| Formula | Symmetry | Case | Theory | Result |
|---|---|---|---|---|
| 3R-WS2 | R3m | +1.2% shear strain between [1-100] and [0001] | LDA | lowest optical-branch frequency at the BZ center (negative for an imaginary mode) 300.8 cm-1 |
| AuCuSn2 | P-3m1, no. 164 | under uniaxial strain of -3.6% in the [0001] direction | PET-OMAD-S (machine-learned potential) | lowest optical-branch frequency at the BZ center (negative for an imaginary mode) 71.41 cm-1 |
| TaOs2Al | Fm-3m, no. 225 | - | LDA | lowest optical-branch frequency at the BZ center (negative for an imaginary mode) 163.6 cm-1 |
| HfTi8 | Amm2, no. 38 | - | PET-MAD-S 1.6 (machine-learned potential) | lowest optical-branch frequency at the BZ center (negative for an imaginary mode) 69.51 cm-1 |
| MgAg | Cmcm, no. 63 | - | PET-MAD-S 1.6 (machine-learned potential) | lowest optical-branch frequency at the BZ center (negative for an imaginary mode) 53.33 cm-1 |
| antifluorite Na2Te | - | +2.4% uniaxial deformation along [111], cell otherwise fixed | PW91 | lowest optical-branch frequency at the BZ center (negative for an imaginary mode) 119.3 cm-1; mean clamped-ion dielectric constant 4.276 |
| ordered AgTa0.5Nb0.5O3 | P4/mmm, no. 123 | keeping the K2TaNbO6 lattice | PBE | lowest optical-branch frequency at the BZ center (negative for an imaginary mode) -205.5 cm-1 |
| InAlSb2 | R3m | +6.75% shear strain between [1-100] and [0001] | r²SCAN | lowest optical-branch frequency at the BZ center (negative for an imaginary mode) 41.53 cm-1 |
| orthorhombic SnSe | Pnma, no. 62 | shear strain of +2.4% between the [001] and [100] directions | rVV10 | lowest optical-branch frequency at the BZ center (negative for an imaginary mode) 23.54 cm-1 |
| ordered Hg0.5Zn0.5Se | P3m1, no. 156 | - | SevenNet-l3i5 (machine-learned potential) | lowest optical-branch frequency at the BZ center (negative for an imaginary mode) 12.79 cm-1 |
| BN | - | sheet, +0.8% biaxial strain in its plane | PET-OMat-S+D3(BJ) (machine-learned potential) | lowest optical-branch frequency at the BZ center (negative for an imaginary mode) 790.4 cm-1 |
| half-Heusler HfNiSi | - | under uniaxial strain of +1.5% in the [001] direction | optB86b-vdW | lowest optical-branch frequency at the BZ center (negative for an imaginary mode) 235.5 cm-1 |
| ordered Na0.5Li0.5AlO2 | C2/m, no. 12 | shear strain of +1.2% between the [001] and [010] directions | SevenNet-l3i5+D3(BJ) (machine-learned potential) | lowest optical-branch frequency at the BZ center (negative for an imaginary mode) 205.4 cm-1 |
| Hf3ZrO8 | P1 | - | SevenNet-l3i5+D3(BJ) (machine-learned potential) | lowest optical-branch frequency at the BZ center (negative for an imaginary mode) 117.5 cm-1 |
| inverse perovskite Ti3AlN | - | at 1.5 GPa | LDA | lowest optical-branch frequency at the BZ center (negative for an imaginary mode) 121.8 cm-1 |
| hexagonal-diamond Ge | P63/mmc | +1.6% uniaxial strain along [11-20] | GFN1-xTB (tight binding) | lowest optical-branch frequency at the BZ center (negative for an imaginary mode) 48.75 cm-1 |
| NiAg | R-3m, no. 166 | under uniaxial strain of +1.5% in the [0001] direction | SevenNet-l3i5 (machine-learned potential) | lowest optical-branch frequency at the BZ center (negative for an imaginary mode) 95.23 cm-1 |
| Rh4SnAs | R-3m, no. 166 | - | PET-OMat-S (machine-learned potential) | lowest optical-branch frequency at the BZ center (negative for an imaginary mode) 80.66 cm-1 |
| In2AlBi3 | P3m1, no. 156 | - | PET-MAD-S 1.6 (machine-learned potential) | lowest optical-branch frequency at the BZ center (negative for an imaginary mode) 27.57 cm-1 |
| PbGeSTe | R3m, no. 160 | - | r²SCAN | lowest optical-branch frequency at the BZ center (negative for an imaginary mode) 48.32 cm-1 |
| ordered InP0.25As0.5Sb0.25 | P3m1, no. 156 | - | r²SCAN | lowest optical-branch frequency at the BZ center (negative for an imaginary mode) 31.36 cm-1 |
| KAl2TaO6 | P4mm, no. 99 | - | MACE-MPA-0 (machine-learned potential) | lowest optical-branch frequency at the BZ center (negative for an imaginary mode) -62.86 cm-1 |
| NiSc | Pm-3m | +3% biaxial strain in the (001) plane | MACE-MPA-0 (machine-learned potential) | lowest optical-branch frequency at the BZ center (negative for an imaginary mode) 151.4 cm-1 |
| ordered Mg0.5Zn0.5O | P3m1, no. 156 | (0001) biaxial strain, ε = +3% | PBE | lowest optical-branch frequency at the BZ center (negative for an imaginary mode) 142.5 cm-1; mean clamped-ion dielectric constant 3.865; mean long-wavelength refractive index 1.966 |